First-principles data

DFT-PBEsol predicts that Nb substituting for S in SO3 in P21/c (1 in 8) (remark: doubtful: it includes the strain energy of another functional's geometry) has a substitution energy of -3.12 eV.